Relaxed structures from a DFT study of the reaction O-Ta(OEt)4* + H2O → O-Ta(OH)(OEt)3* + EtOH (co-reactant's ligand exchange; following O-H* + Ta(OEt)5 → O-Ta(OEt)4* + EtOH; the grafted Ta is bonded to one O and one OH of the surface) on α-cristobalite SiO2(101) with 4.9 single silanols per nm²

They can include metastable forms, forms that only their symmetry keeps from distorting, and reference structures, such as a clean host or a free molecule. Many lattices were held, and may come from another functional. Learned potentials proposed many of the starting structures, and made any amorphous part.

A slab (8 C, 35 H, 68 O, 32 Si and 1 Ta atoms), relaxed in r2SCAN+rVV10 with the first 40 atoms held:
144
Lattice="12.8567 0 0 -2.0524 12.6918 0 0 0 25" pbc="T T F"
H 7.08 2.814 6
H 3.353 5.987 6
H -0.375 9.16 6
H 8.755 12.333 6
H 1.73 0.184 6.474
H 10.859 3.357 6.474
H 7.132 6.53 6.474
H 3.405 9.703 6.474
O 5.86 1.102 7.332
O 2.133 4.275 7.332
O 11.262 7.448 7.332
O 7.535 10.621 7.332
Si 6.589 2.542 7.355
Si 2.862 5.715 7.355
Si -0.866 8.888 7.355
Si 8.264 12.061 7.355
Si 2.254 0.295 7.843
O 9.267 0.518 7.774
Si 11.383 3.467 7.843
O 5.539 3.691 7.774
Si 7.656 6.64 7.843
O 1.812 6.864 7.774
Si 3.929 9.813 7.843
O 10.941 10.037 7.774
O 0 2.816 7.898
O 9.129 5.989 7.898
O 5.402 9.162 7.898
O 1.675 12.335 7.898
Si 5.232 0.017 8.345
O 2.383 1.84 8.29
Si 1.505 3.19 8.345
O 11.512 5.013 8.29
Si 10.634 6.363 8.345
O 7.785 8.186 8.29
Si 6.907 9.536 8.345
O 4.058 11.358 8.29
O 7.806 2.577 8.414
O 4.078 5.75 8.414
O 0.351 8.923 8.414
O 9.481 12.096 8.414
Si 9.106 1.717 8.859
O 10.407 2.675 8.867
Si 5.378 4.893 8.853
O 6.682 5.848 8.865
Si 1.652 8.065 8.85
O 2.954 9.022 8.865
Si 10.783 11.238 8.855
O -0.775 12.197 8.865
O 5.217 0.684 9.812
O 1.509 3.847 9.813
O 10.651 6.995 9.829
O 6.93 10.197 9.817
O 1.467 7.472 10.341
O 8.926 1.144 10.366
O 5.191 4.325 10.356
O 10.606 10.657 10.354
O 0.047 2.196 11.245
Si 0.824 3.619 11.249
O 5.472 8.515 11.192
Si 4.55 0.468 11.266
O 9.189 5.341 11.261
Si 9.973 6.761 11.269
Si 6.254 9.932 11.251
O 1.702 11.751 11.258
O 3.564 1.695 11.621
O -0.199 4.83 11.568
O 8.955 7.974 11.589
O 5.215 11.118 11.605
Si 9.384 1.347 11.911
Si 5.647 4.554 11.894
Si 1.932 7.728 11.872
Si 11.078 10.879 11.891
O 3.404 7.119 12.148
O 10.863 0.768 12.188
O 7.111 3.933 12.17
O 2.053 9.299 12.196
O -0.313 10.276 12.175
O -1.677 12.451 12.248
O 5.77 0.484 12.332
O 9.469 2.913 12.296
O 5.786 6.122 12.254
Si 12.418 1.145 12.391
O 1.982 3.678 12.37
Si 8.66 4.305 12.399
O 11.124 6.8 12.408
Si 4.954 7.5 12.353
O 7.411 9.96 12.382
Si 1.242 10.687 12.406
Si -0.397 5.942 12.733
Si 8.737 9.101 12.735
Si 4.983 12.267 12.716
O 8.338 0.526 12.849
Si 3.295 2.818 12.769
O 0.87 6.945 12.817
O 10.006 10.099 12.829
O 4.581 3.807 12.851
O 5.205 8.225 13.793
O 1.574 11.321 13.835
O -0.162 1.815 13.852
O 8.895 4.991 13.863
H 0.769 1.823 14.136
H 6.114 8.199 14.128
O 4.594 11.515 14.142
O 2.905 2.161 14.189
H 9.806 4.957 14.189
O -0.718 5.214 14.156
O 8.39 8.384 14.159
H 4.76 10.555 14.19
H -0.31 4.355 14.319
H 8.75 7.502 14.31
H 6.278 2.143 14.367
H 3.623 1.614 14.621
H 1.426 8.747 14.794
H 2.931 7.816 14.864
O 4.915 0.814 15.139
H -0.455 12.322 15.1
H -0.631 9.84 15.201
C 6.007 1.709 15.338
C 2.323 8.554 15.398
O 3.088 9.742 15.52
Ta 2.578 11.604 15.533
H 6.864 1.132 15.708
H 10.706 10.594 15.695
H 4.777 3.369 15.963
C -1.101 10.459 15.97
C -0.416 11.803 16.066
C 5.636 2.796 16.322
H 6.478 3.484 16.446
H 6.41 11.598 16.53
O 0.949 11.657 16.456
H 1.322 7.12 16.65
C 1.924 8.027 16.76
H -0.897 12.438 16.818
H -1.055 9.93 16.925
O 3.77 11.8 17.003
H 5.39 2.362 17.294
H 1.335 8.772 17.301
H 2.809 7.786 17.354
H 4.678 10.024 17.435
C 6.103 11.651 17.578
C 4.712 11.076 17.755
H 8.181 0.006 17.891
H 6.826 11.093 18.178
H 4.411 11.118 18.81

A slab (8 C, 35 H, 68 O, 32 Si and 1 Ta atoms), relaxed in r2SCAN+rVV10 with the first 40 atoms held:
144
Lattice="12.8567 0 0 -2.0524 12.6918 0 0 0 25" pbc="T T F"
H 7.08 2.814 6
H 3.353 5.987 6
H -0.375 9.16 6
H 8.755 12.333 6
H 1.73 0.184 6.474
H 10.859 3.357 6.474
H 7.132 6.53 6.474
H 3.405 9.703 6.474
O 5.86 1.102 7.332
O 2.133 4.275 7.332
O 11.262 7.448 7.332
O 7.535 10.621 7.332
Si 6.589 2.542 7.355
Si 2.862 5.715 7.355
Si -0.866 8.888 7.355
Si 8.264 12.061 7.355
Si 2.254 0.295 7.843
O 9.267 0.518 7.774
Si 11.383 3.467 7.843
O 5.539 3.691 7.774
Si 7.656 6.64 7.843
O 1.812 6.864 7.774
Si 3.929 9.813 7.843
O 10.941 10.037 7.774
O 0 2.816 7.898
O 9.129 5.989 7.898
O 5.402 9.162 7.898
O 1.675 12.335 7.898
Si 5.232 0.017 8.345
O 2.383 1.84 8.29
Si 1.505 3.19 8.345
O 11.512 5.013 8.29
Si 10.634 6.363 8.345
O 7.785 8.186 8.29
Si 6.907 9.536 8.345
O 4.058 11.358 8.29
O 7.806 2.577 8.414
O 4.078 5.75 8.414
O 0.351 8.923 8.414
O 9.481 12.096 8.414
Si 1.646 8.063 8.844
Si 9.106 1.718 8.856
O 10.408 2.675 8.867
Si 5.378 4.896 8.86
O 6.685 5.845 8.864
O 2.953 9.016 8.868
Si 10.785 11.239 8.852
O -0.775 12.2 8.864
O 5.237 0.672 9.819
O 1.532 3.84 9.818
O 10.63 6.993 9.832
O 6.958 10.161 9.831
O 1.39 7.452 10.313
O 8.926 1.14 10.36
O 5.182 4.373 10.38
O 10.631 10.657 10.351
O 0.044 2.187 11.214
Si 0.841 3.597 11.248
O 5.498 8.471 11.215
O 1.735 11.706 11.241
Si 4.567 0.431 11.264
O 9.189 5.346 11.291
Si 9.974 6.766 11.287
Si 6.288 9.882 11.266
O 3.575 1.649 11.621
O -0.181 4.804 11.572
O 8.969 7.982 11.636
O 5.253 11.095 11.571
Si 1.907 7.668 11.827
Si 9.393 1.349 11.9
Si 5.632 4.575 11.927
Si -1.75 10.895 11.884
O 3.373 7.02 11.996
O 10.871 0.766 12.174
O 7.097 3.942 12.168
O 2.069 9.235 12.163
O -0.289 10.279 12.183
O -1.64 12.47 12.226
O 9.457 2.91 12.292
O 5.771 0.435 12.352
Si 12.427 1.145 12.369
O 1.984 3.609 12.389
Si 8.646 4.304 12.416
O 5.744 6.127 12.374
O 11.147 6.784 12.401
Si 4.875 7.495 12.364
O 7.418 9.917 12.423
Si 1.281 10.63 12.379
Si -0.394 5.911 12.738
Si 5.016 12.241 12.675
O 8.352 0.515 12.837
Si 3.311 2.765 12.775
O 0.878 6.91 12.823
Si 8.788 9.116 12.788
O 10.022 10.158 12.825
O 4.58 3.771 12.859
O -0.162 1.826 13.828
O 4.984 8.283 13.771
O 1.681 11.235 13.808
O 8.835 4.954 13.895
H 0.764 1.812 14.123
O 4.656 11.444 14.093
O 2.947 2.076 14.191
H 9.745 5.087 14.195
O -0.702 5.174 14.157
H 4.181 8.646 14.245
H 5.089 10.576 14.17
H -0.391 4.265 14.256
O 8.706 8.47 14.269
H 8.191 7.664 14.373
H 6.12 2.063 14.53
H 3.614 1.469 14.604
H -0.78 11.919 14.936
H -0.767 10.155 15.093
H 1.677 7.169 15.23
O 3.168 9.412 15.24
O 4.892 0.593 15.273
C 5.926 1.555 15.484
Ta 2.709 11.35 15.474
C -0.976 11.089 15.619
H 6.838 1.025 15.782
H 10.819 11.099 15.879
H 6.559 12.114 15.933
C 1.71 7.715 16.174
H 0.858 8.401 16.199
H 4.604 3.076 16.252
H 3.865 7.785 16.286
C 3.011 8.475 16.316
C 5.517 2.552 16.545
H 5.468 9.915 16.453
O 1.251 11.192 16.604
H 6.309 3.294 16.679
O 4.078 11.385 16.809
C -0.142 11.211 16.874
H 1.598 6.998 16.993
C 6.467 11.763 16.964
C 5.316 10.787 17.109
H 7.404 11.274 17.242
H 3.05 9.006 17.276
H -0.357 12.146 17.403
H 5.344 2.047 17.498
H -0.345 10.383 17.564
H 6.321 12.629 17.614
H 5.27 10.41 18.14

A slab (8 C, 35 H, 68 O, 32 Si and 1 Ta atoms), relaxed in r2SCAN+rVV10 with the first 40 atoms held:
144
Lattice="12.8567 0 0 -2.0524 12.6918 0 0 0 25" pbc="T T F"
H 7.08 2.814 6
H 3.353 5.987 6
H -0.375 9.16 6
H 8.755 12.333 6
H 1.73 0.184 6.474
H 10.859 3.357 6.474
H 7.132 6.53 6.474
H 3.405 9.703 6.474
O 5.86 1.102 7.332
O 2.133 4.275 7.332
O 11.262 7.448 7.332
O 7.535 10.621 7.332
Si 6.589 2.542 7.355
Si 2.862 5.715 7.355
Si -0.866 8.888 7.355
Si 8.264 12.061 7.355
Si 2.254 0.295 7.843
O 9.267 0.518 7.774
Si 11.383 3.467 7.843
O 5.539 3.691 7.774
Si 7.656 6.64 7.843
O 1.812 6.864 7.774
Si 3.929 9.813 7.843
O 10.941 10.037 7.774
O 0 2.816 7.898
O 9.129 5.989 7.898
O 5.402 9.162 7.898
O 1.675 12.335 7.898
Si 5.232 0.017 8.345
O 2.383 1.84 8.29
Si 1.505 3.19 8.345
O 11.512 5.013 8.29
Si 10.634 6.363 8.345
O 7.785 8.186 8.29
Si 6.907 9.536 8.345
O 4.058 11.358 8.29
O 7.806 2.577 8.414
O 4.078 5.75 8.414
O 0.351 8.923 8.414
O 9.481 12.096 8.414
Si 9.106 1.718 8.859
O 10.407 2.675 8.867
Si 5.379 4.893 8.853
O 6.682 5.848 8.865
Si 1.652 8.066 8.851
O 2.954 9.022 8.865
Si 10.783 11.238 8.855
O -0.776 12.197 8.865
O 5.215 0.68 9.813
O 1.511 3.845 9.815
O 10.65 6.996 9.829
O 6.935 10.197 9.816
O 1.465 7.481 10.345
O 8.922 1.146 10.365
O 5.192 4.326 10.356
O 10.608 10.655 10.354
O 0.04 2.199 11.245
Si 0.822 3.619 11.25
O 5.467 8.522 11.192
Si 6.253 9.936 11.247
Si 4.547 0.471 11.267
O 9.185 5.345 11.261
Si 9.97 6.764 11.268
O 1.7 11.753 11.274
O 3.563 1.701 11.613
O -0.199 4.834 11.564
O 8.954 7.979 11.586
O 5.216 11.128 11.589
Si 9.38 1.35 11.91
Si 5.645 4.558 11.895
Si 1.927 7.734 11.878
Si 11.075 10.88 11.893
O 3.4 7.124 12.15
O 10.857 0.77 12.186
O 7.108 3.939 12.176
O 2.047 9.302 12.216
O -0.317 10.282 12.186
O -1.683 12.453 12.245
O 5.767 0.492 12.332
O 9.465 2.915 12.296
O 5.782 6.128 12.251
Si 12.413 1.146 12.389
O 1.977 3.673 12.375
Si 8.658 4.309 12.401
O 11.121 6.801 12.408
Si 4.951 7.506 12.353
O 7.406 9.964 12.381
Si 1.237 10.692 12.424
Si -0.4 5.943 12.731
Si 8.732 9.104 12.734
Si 4.981 12.271 12.705
O 8.334 0.529 12.85
Si 3.295 2.818 12.768
O 4.576 3.813 12.85
O 0.867 6.945 12.82
O 10.001 10.101 12.83
O 5.203 8.23 13.793
O -0.171 1.813 13.852
O 8.898 4.995 13.863
O 1.566 11.328 13.854
H 0.755 1.797 14.148
O -0.725 5.206 14.15
H 6.114 8.207 14.125
O 4.587 11.501 14.121
O 2.92 2.151 14.187
H 9.812 4.965 14.184
O 8.379 8.379 14.152
H 4.754 10.54 14.16
H -0.32 4.345 14.306
H 8.736 7.495 14.298
H 6.306 2.116 14.37
H 3.642 1.602 14.612
H 2.837 7.811 14.827
H 1.357 8.784 14.908
O 4.925 0.81 15.156
H -0.539 11.664 15.176
C 6.011 1.716 15.349
C 2.302 8.56 15.423
O 3.11 9.723 15.485
Ta 2.615 11.589 15.531
H 6.857 1.154 15.763
H 4.771 3.406 15.871
C 5.611 2.839 16.28
H 6.454 11.539 16.251
C -0.372 11.722 16.26
H 1.679 1.181 16.379
H 6.452 3.526 16.414
O 1.024 11.607 16.512
H 0.089 0.429 16.607
H -0.863 10.862 16.729
C 1.156 0.331 16.826
H 1.394 7.133 16.754
C 2.023 8.026 16.812
O 3.869 11.768 16.954
H 5.325 2.441 17.257
H 2.956 7.761 17.316
H 4.782 9.973 17.291
C 6.244 11.573 17.323
H 1.506 8.778 17.415
C 4.862 11.02 17.615
H 6.323 12.611 17.656
H 7.006 10.984 17.842
H 1.298 0.369 17.908
H 4.655 11.058 18.693

A slab (8 C, 35 H, 68 O, 32 Si and 1 Ta atoms), relaxed in r2SCAN+rVV10 with the first 40 atoms held:
144
Lattice="12.8567 0 0 -2.0524 12.6918 0 0 0 25" pbc="T T F"
H 7.08 2.814 6
H 3.353 5.987 6
H -0.375 9.16 6
H 8.755 12.333 6
H 1.73 0.184 6.474
H 10.859 3.357 6.474
H 7.132 6.53 6.474
H 3.405 9.703 6.474
O 5.86 1.102 7.332
O 2.133 4.275 7.332
O 11.262 7.448 7.332
O 7.535 10.621 7.332
Si 6.589 2.542 7.355
Si 2.862 5.715 7.355
Si -0.866 8.888 7.355
Si 8.264 12.061 7.355
Si 2.254 0.294 7.843
O 9.266 0.518 7.774
Si 11.383 3.467 7.843
O 5.539 3.691 7.774
Si 7.656 6.64 7.843
O 1.812 6.864 7.774
Si 3.929 9.813 7.843
O 10.942 10.037 7.774
O 0 2.816 7.898
O 9.129 5.989 7.898
O 5.402 9.162 7.898
O 1.675 12.335 7.898
Si 5.232 0.017 8.345
O 2.383 1.84 8.29
Si 1.505 3.19 8.345
O 11.512 5.013 8.29
Si 10.634 6.363 8.345
O 7.785 8.186 8.29
Si 6.907 9.536 8.345
O 4.058 11.358 8.29
O 7.806 2.577 8.414
O 4.078 5.75 8.414
O 0.351 8.923 8.414
O 9.48 12.096 8.414
Si 1.651 8.064 8.846
Si 9.106 1.718 8.856
O 10.408 2.675 8.865
Si 5.377 4.892 8.854
O 6.681 5.847 8.866
O 2.951 9.023 8.869
Si 10.782 11.241 8.851
O -0.771 12.194 8.868
O 5.231 0.701 9.799
O 1.55 3.839 9.821
O 10.632 6.995 9.833
O 6.916 10.157 9.832
O 1.443 7.47 10.334
O 8.935 1.136 10.356
O 5.176 4.32 10.352
O 10.611 10.676 10.357
O 0.088 2.176 11.214
Si 4.614 0.475 11.263
Si 0.875 3.592 11.259
O 9.181 5.383 11.318
Si 9.985 6.788 11.298
O 5.464 8.551 11.339
Si 6.272 9.955 11.298
O 1.836 11.71 11.274
O 3.561 1.639 11.622
O -0.147 4.799 11.585
O 9.003 8.021 11.646
O 5.271 11.188 11.597
Si 9.423 1.368 11.886
Si 5.666 4.53 11.883
Si 1.95 7.665 11.855
Si -1.755 10.902 11.882
O 10.899 0.761 12.139
O 7.125 3.878 12.105
O 3.414 7.038 12.082
O -0.275 10.285 12.124
O 9.531 2.939 12.234
O 2.09 9.24 12.213
O 5.826 0.552 12.315
O 5.807 6.094 12.259
Si 1.284 10.623 12.323
O -1.618 12.467 12.262
Si 12.443 1.148 12.367
O 2.008 3.597 12.413
Si 8.656 4.29 12.401
O 11.174 6.786 12.398
Si 4.946 7.452 12.42
O 7.46 9.995 12.393
Si -0.37 5.911 12.745
Si 5.039 12.321 12.735
Si 3.344 2.757 12.787
O 4.613 3.762 12.844
O 0.898 6.918 12.831
Si 8.785 9.154 12.793
O 8.393 0.586 12.859
O 10.071 10.139 12.857
O -0.179 1.846 13.825
O 1.582 11.272 13.818
O 8.768 4.873 13.91
O 5.181 7.986 13.928
H 0.739 1.849 14.139
O 4.655 11.618 14.126
O 3.02 2.066 14.213
H -0.427 4.248 14.236
H 9.641 5.14 14.224
O -0.659 5.183 14.17
O 8.614 8.516 14.27
H 4.575 8.642 14.339
H 6.135 2.049 14.373
H 7.761 8.103 14.452
H 0.898 11.149 14.493
H 3.707 1.506 14.664
H 2.553 7.643 14.854
H -0.423 12.608 15.171
O 3.317 9.499 15.286
O 5 0.682 15.427
C 6.032 1.683 15.402
H 1.376 8.83 15.441
H 6.7 10.687 15.491
Ta 3.334 11.431 15.544
C 2.398 8.451 15.578
H 6.99 1.232 15.689
H -1.009 11.154 16.026
H 4.729 3.274 16.05
C -0.616 12.169 16.155
C 5.682 2.821 16.335
H 6.456 3.591 16.281
O 1.632 11.32 16.445
C 6.883 11.033 16.51
H 7.115 12.101 16.474
H 0.654 0.079 16.626
H 7.755 10.501 16.898
C 2.589 7.943 16.989
O 4.539 11.495 16.96
C 0.641 12.163 17.004
H 3.103 0.487 17.091
H 3.598 7.544 17.118
H 1.873 7.142 17.198
H 5.61 2.467 17.366
H 5.434 9.706 17.414
C 5.689 10.773 17.401
H 2.43 8.749 17.71
H 0.42 11.795 18.013
H 5.884 11.091 18.43

A slab (8 C, 35 H, 68 O, 32 Si and 1 Ta atoms), relaxed in r2SCAN+rVV10 with the first 40 atoms held:
144
Lattice="12.8567 0 0 -2.0524 12.6918 0 0 0 27.5" pbc="T T F"
H 7.08 2.814 6
H 3.353 5.987 6
H -0.375 9.16 6
H 8.755 12.333 6
H 1.73 0.184 6.474
H 10.859 3.357 6.474
H 7.132 6.53 6.474
H 3.405 9.703 6.474
O 5.86 1.102 7.332
O 2.133 4.275 7.332
O 11.262 7.448 7.332
O 7.535 10.621 7.332
Si 6.589 2.542 7.355
Si 2.862 5.715 7.355
Si -0.866 8.888 7.355
Si 8.264 12.061 7.355
Si 2.254 0.295 7.843
O 9.267 0.518 7.773
Si 11.383 3.467 7.843
O 5.539 3.691 7.773
Si 7.656 6.64 7.843
O 1.812 6.864 7.773
Si 3.929 9.813 7.843
O 10.941 10.037 7.773
O 0 2.816 7.898
O 9.129 5.989 7.898
O 5.402 9.162 7.898
O 1.675 12.335 7.898
Si 5.232 0.017 8.345
O 2.383 1.84 8.29
Si 1.505 3.19 8.345
O 11.512 5.013 8.29
Si 10.634 6.363 8.345
O 7.785 8.186 8.29
Si 6.907 9.536 8.345
O 4.058 11.358 8.29
O 7.806 2.577 8.414
O 4.078 5.75 8.414
O 0.351 8.923 8.414
O 9.481 12.096 8.414
Si 1.646 8.063 8.844
Si 9.106 1.719 8.856
O 10.408 2.675 8.867
Si 5.377 4.896 8.86
O 6.685 5.845 8.865
O 2.953 9.016 8.868
Si 10.785 11.239 8.852
O -0.775 12.2 8.864
O 5.236 0.672 9.818
O 1.531 3.84 9.819
O 10.632 6.992 9.833
O 6.961 10.16 9.83
O 1.39 7.45 10.313
O 8.926 1.141 10.361
O 5.178 4.373 10.379
O 10.633 10.658 10.352
O 0.046 2.186 11.217
O 5.501 8.47 11.216
O 1.736 11.705 11.244
Si 4.568 0.43 11.264
Si 0.842 3.596 11.25
O 9.191 5.345 11.293
Si 9.977 6.764 11.289
Si 6.29 9.881 11.266
O 3.578 1.648 11.626
O -0.178 4.803 11.577
O 8.972 7.98 11.637
O 5.256 11.094 11.568
Si 1.91 7.667 11.826
Si 9.393 1.348 11.9
Si 5.632 4.574 11.925
Si -1.748 10.895 11.885
O 3.376 7.018 11.992
O 10.871 0.765 12.174
O 7.097 3.939 12.161
O 2.072 9.233 12.16
O -0.287 10.279 12.183
O -1.64 12.47 12.23
O 9.457 2.909 12.294
O 5.775 0.433 12.351
Si 12.426 1.144 12.371
O 1.987 3.609 12.39
Si 8.645 4.302 12.414
O 5.747 6.126 12.373
O 11.15 6.782 12.403
Si 4.876 7.493 12.363
O 7.421 9.917 12.422
Si 1.284 10.627 12.38
Si -0.39 5.911 12.742
Si 5.018 12.238 12.674
O 8.354 0.512 12.838
Si 3.314 2.765 12.777
O 0.881 6.911 12.824
Si 8.79 9.116 12.788
O 10.025 10.156 12.827
O 4.582 3.771 12.861
O -0.167 1.826 13.831
O 4.982 8.282 13.77
O 1.686 11.227 13.811
O 8.824 4.952 13.895
H 0.758 1.815 14.128
O 4.66 11.438 14.091
O 2.949 2.079 14.195
H 9.732 5.087 14.2
O -0.696 5.177 14.163
H 4.179 8.641 14.248
H 5.088 10.566 14.163
H -0.39 4.266 14.262
O 8.705 8.471 14.27
H 8.177 7.673 14.375
H 6.125 2.053 14.503
H 3.616 1.471 14.606
H -0.771 11.925 14.938
H -0.76 10.162 15.109
O 3.172 9.41 15.25
O 4.899 0.591 15.265
H 1.683 7.168 15.261
C 5.937 1.553 15.462
Ta 2.715 11.35 15.476
C -0.968 11.101 15.628
H 6.85 1.024 15.758
H 10.827 11.115 15.888
H 6.571 12.115 15.94
H 4.622 3.084 16.225
C 1.723 7.718 16.203
H 0.873 8.406 16.23
H 3.878 7.787 16.301
C 3.025 8.477 16.331
H 5.475 9.916 16.449
C 5.534 2.558 16.518
H 6.329 3.297 16.647
O 1.259 11.203 16.611
O 4.088 11.389 16.805
C -0.134 11.231 16.882
H 1.614 7.004 17.024
C 6.477 11.759 16.968
C 5.323 10.786 17.108
H 7.414 11.268 17.245
H 3.07 9.014 17.288
H -0.345 12.174 17.4
H 5.36 2.058 17.474
H -0.341 10.412 17.579
H 6.331 12.622 17.623
H 5.273 10.405 18.137

A slab (8 C, 37 H, 69 O, 32 Si and 1 Ta atoms), relaxed in r2SCAN+rVV10 with the first 40 atoms held:
147
Lattice="12.8567 0 0 -2.0524 12.6918 0 0 0 27.5" pbc="T T F"
H 7.08 2.814 6
H 3.353 5.987 6
H -0.375 9.16 6
H 8.755 12.333 6
H 1.73 0.184 6.474
H 10.859 3.357 6.474
H 7.132 6.53 6.474
H 3.405 9.703 6.474
O 5.86 1.102 7.332
O 2.133 4.275 7.332
O 11.262 7.448 7.332
O 7.535 10.621 7.332
Si 6.589 2.542 7.355
Si 2.862 5.715 7.355
Si -0.866 8.888 7.355
Si 8.264 12.061 7.355
Si 2.254 0.295 7.843
O 9.267 0.518 7.773
Si 11.383 3.467 7.843
O 5.539 3.691 7.773
Si 7.656 6.64 7.843
O 1.812 6.864 7.773
Si 3.929 9.813 7.843
O 10.941 10.037 7.773
O 0 2.816 7.898
O 9.129 5.989 7.898
O 5.402 9.162 7.898
O 1.675 12.335 7.898
Si 5.232 0.017 8.345
O 2.383 1.84 8.29
Si 1.505 3.19 8.345
O 11.512 5.013 8.29
Si 10.634 6.363 8.345
O 7.785 8.186 8.29
Si 6.907 9.536 8.345
O 4.058 11.358 8.29
O 7.806 2.577 8.414
O 4.078 5.75 8.414
O 0.351 8.923 8.414
O 9.481 12.096 8.414
Si 9.109 1.721 8.852
O 10.409 2.679 8.865
Si 5.379 4.892 8.853
O 6.68 5.85 8.866
Si 1.647 8.067 8.852
O 2.957 9.015 8.869
Si 10.777 11.237 8.85
O -0.772 12.188 8.869
O 5.238 0.651 9.823
O 1.566 3.831 9.821
O 10.68 7.002 9.825
O 6.891 10.161 9.841
O 10.537 10.661 10.339
O 8.954 1.147 10.355
O 5.199 4.311 10.351
O 1.415 7.509 10.352
O 0.184 2.084 11.203
O 9.211 5.317 11.198
Si 4.631 0.383 11.292
Si 0.917 3.528 11.258
Si 10.015 6.721 11.26
O 5.517 8.505 11.342
Si 6.3 9.925 11.326
O 1.871 11.617 11.308
O 3.575 1.555 11.646
O -0.15 4.696 11.588
O 9.004 7.921 11.622
Si -1.749 10.809 11.847
O 5.299 11.118 11.752
Si 9.472 1.365 11.877
Si 5.687 4.498 11.884
Si 1.923 7.653 11.88
O -0.276 10.168 11.933
O 3.4 7.018 12.025
O 10.945 0.754 12.117
O 7.166 3.894 12.118
O 5.849 0.503 12.344
O 9.58 2.933 12.253
O 5.79 6.061 12.287
O -1.614 12.361 12.281
Si 12.504 1.073 12.359
O 2.061 3.571 12.398
Si 8.709 4.287 12.35
O 11.172 6.686 12.393
Si 4.918 7.417 12.384
O 2.052 9.186 12.376
O 7.512 9.941 12.398
Si 1.222 10.591 12.395
Si -0.365 5.815 12.737
O 8.441 0.597 12.847
Si 3.375 2.699 12.781
O 4.656 3.692 12.832
O 0.902 6.819 12.83
Si 8.806 9.049 12.769
O 10.103 10.016 12.842
Si 5.086 12.333 12.805
O -0.093 1.778 13.812
O 8.927 4.993 13.81
O 1.272 11.264 13.835
O 4.931 8.023 13.898
H 0.823 1.714 14.133
O 3.037 2.042 14.22
H -0.374 4.147 14.218
H 9.831 4.932 14.151
O -0.677 5.063 14.152
O 8.488 8.337 14.196
H 8.736 7.408 14.278
H 5.792 8.204 14.295
O 4.773 11.785 14.3
H 3.615 1.323 14.56
H 11.48 8.409 14.551
H 4.002 12.294 14.721
H 3.091 9.172 14.834
H 3.942 10.457 14.921
H 5.712 2.617 15.026
H 10.396 11.944 15.125
O 4.746 0.14 15.439
H 0.885 7.701 15.374
O 3.21 9.965 15.374
H 7.072 1.57 15.474
H 11.393 6.968 15.589
C -1.235 8.036 15.568
C 6.17 2.062 15.848
Ta 1.387 11.29 15.808
C 0.193 8.263 16.017
O 0.521 9.628 15.954
H 10.918 8.556 16.222
C 10.491 11.843 16.208
O -0.029 12.453 16.159
C 5.204 1.06 16.445
H 10.719 10.801 16.438
H 0.543 1.112 16.509
H 6.475 2.783 16.612
C 0.77 0.064 16.738
H 9.53 12.1 16.663
H 4.329 1.571 16.869
H 0.338 7.916 17.048
H 5.675 0.493 17.255
H 4.751 10.703 17.565
O 2.106 11.188 17.575
H -1.185 12.663 17.827
H 2.729 9.265 17.934
C 2.803 10.266 18.38
C 4.259 10.656 18.539
H 4.347 11.632 19.023
H 4.783 9.919 19.154
H 2.308 10.233 19.36
